Relaxed structures from a DFT study of gaseous Mn(iPr-amd)2; name: bis(N,N'-diisopropylacetamidinato)manganese

They can include metastable forms and fragments. An ion may have rearranged or come apart. Learned potentials proposed many of the starting structures.

The neutral form of Mn(iPr-amd)2 (16 C, 34 H, 1 Mn and 4 N atoms, sextet), relaxed in ωB97X-D3(BJ):
55
pbc="F F F"
Mn 0.023 -0.051 0.027
C 0.804 -0.562 -3.969
C -0.441 0.063 -3.329
C -0.346 1.589 -3.322
N -0.6 -0.39 -1.962
C -1.286 -1.472 -1.606
C -2.081 -2.293 -2.597
N -1.207 -1.739 -0.306
C -1.951 -2.779 0.377
C -1.221 -3.102 1.68
C -3.395 -2.342 0.648
H 1.698 -0.292 -3.382
H 0.734 -1.661 -3.983
H 0.948 -0.211 -5.005
H -1.323 -0.217 -3.937
H 0.514 1.908 -2.71
H -0.214 1.991 -4.339
H -1.254 2.032 -2.884
H -1.455 -2.57 -3.458
H -2.926 -1.7 -2.98
H -2.48 -3.209 -2.146
H -1.974 -3.705 -0.231
H -1.169 -2.202 2.315
H -1.736 -3.894 2.246
H -0.19 -3.43 1.475
H -3.957 -3.118 1.193
H -3.397 -1.42 1.253
H -3.928 -2.127 -0.292
C -0.509 3.974 0.909
C -0.794 2.736 1.766
C -2.264 2.327 1.67
N 0.011 1.608 1.342
C 1.292 1.424 1.646
C 2.077 2.306 2.59
N 1.835 0.382 1.023
C 3.182 -0.097 1.259
C 3.72 -0.687 -0.045
C 3.2 -1.141 2.382
H -1.14 4.827 1.209
H 0.546 4.28 0.993
H -0.709 3.747 -0.151
H -0.586 2.987 2.824
H -2.462 1.446 2.3
H -2.932 3.144 1.986
H -2.512 2.061 0.629
H 2.58 1.699 3.356
H 2.857 2.847 2.033
H 1.438 3.043 3.092
H 3.847 0.739 1.55
H 3.071 -1.515 -0.377
H 4.742 -1.078 0.079
H 3.728 0.075 -0.84
H 2.548 -1.988 2.113
H 2.821 -0.716 3.325
H 4.218 -1.527 2.561

The cation of Mn(iPr-amd)2 (16 C, 34 H, 1 Mn and 4 N atoms, charge +1, quintet), relaxed in ωB97X-D3(BJ):
55
pbc="F F F"
Mn 0.231 0.04 0.104
C 1.782 -3.184 0.729
C 2.275 -2.375 -0.466
C 1.826 -2.965 -1.804
N 1.823 -0.991 -0.319
C 2.396 0.082 -0.866
C 3.613 0.068 -1.742
N 1.697 1.175 -0.548
C 1.796 2.442 -1.28
C 0.533 2.638 -2.12
C 2.051 3.602 -0.322
H 2.137 -4.223 0.667
H 0.682 -3.202 0.762
H 2.148 -2.749 1.671
H 3.378 -2.369 -0.435
H 2.173 -4.004 -1.907
H 2.225 -2.388 -2.652
H 0.727 -2.963 -1.881
H 4.272 0.912 -1.498
H 4.173 -0.867 -1.629
H 3.313 0.163 -2.798
H 2.656 2.374 -1.966
H 0.414 1.821 -2.85
H 0.572 3.586 -2.676
H -0.361 2.66 -1.475
H 1.197 3.75 0.356
H 2.947 3.417 0.29
H 2.202 4.536 -0.884
C -0.139 2.278 2.731
C -1.413 2.118 1.902
C -1.806 3.393 1.161
N -1.234 1.006 0.964
C -2.013 -0.077 0.908
C -3.359 -0.174 1.563
N -1.386 -1.035 0.22
C -1.885 -2.362 -0.161
C -2.98 -2.273 -1.226
C -2.274 -3.23 1.038
H 0.727 2.48 2.081
H 0.07 1.366 3.311
H -0.235 3.116 3.437
H -2.23 1.855 2.593
H -1.986 4.213 1.873
H -2.723 3.24 0.572
H -1.008 3.711 0.472
H -3.992 -0.913 1.064
H -3.237 -0.479 2.614
H -3.865 0.8 1.543
H -1.019 -2.845 -0.636
H -3.236 -3.281 -1.587
H -3.904 -1.817 -0.838
H -2.64 -1.677 -2.086
H -1.481 -3.227 1.802
H -2.424 -4.27 0.709
H -3.21 -2.901 1.512

The anion of Mn(iPr-amd)2 (16 C, 34 H, 1 Mn and 4 N atoms, charge -1, septet), relaxed in ωB97X-D3(BJ):
55
pbc="F F F"
Mn 0.73 -0.345 1.292
C 1.229 -3.697 -1.961
C 1.017 -3.664 -0.438
C 2.34 -3.911 0.293
N 0.464 -2.402 0.012
C -0.833 -2.163 0.028
C -1.872 -3.082 -0.6
N -1.2 -1.043 0.645
C -2.531 -0.485 0.564
C -2.899 0.109 1.926
C -2.591 0.582 -0.539
H 0.282 -3.533 -2.499
H 1.65 -4.665 -2.288
H 1.923 -2.898 -2.265
H 0.349 -4.512 -0.177
H 2.787 -4.877 -0.001
H 2.179 -3.904 1.382
H 3.059 -3.109 0.066
H -2.67 -3.319 0.121
H -1.435 -4.024 -0.95
H -2.342 -2.584 -1.463
H -3.283 -1.263 0.327
H -2.918 -0.679 2.695
H -2.134 0.843 2.217
H -3.883 0.609 1.901
H -2.372 0.134 -1.522
H -3.582 1.068 -0.588
H -1.824 1.346 -0.339
C 0.851 0.226 -2.562
C 1.938 0.759 -1.617
C 3.118 -0.211 -1.533
N 1.395 0.949 -0.292
C 0.932 2.114 0.154
C 1.188 3.399 -0.622
N 0.263 2.064 1.288
C -0.135 3.255 2.012
C -0.208 2.924 3.505
C -1.479 3.815 1.518
H 0.029 0.954 -2.655
H 0.434 -0.702 -2.141
H 1.249 0.017 -3.572
H 2.319 1.709 -2.039
H 3.919 0.213 -0.906
H 2.783 -1.145 -1.06
H 3.53 -0.442 -2.531
H 2.259 3.509 -0.853
H 0.862 4.289 -0.071
H 0.644 3.374 -1.581
H 0.621 4.062 1.904
H -0.954 2.134 3.686
H -0.484 3.812 4.101
H 0.761 2.539 3.857
H -1.435 4.071 0.447
H -1.768 4.722 2.079
H -2.273 3.062 1.644
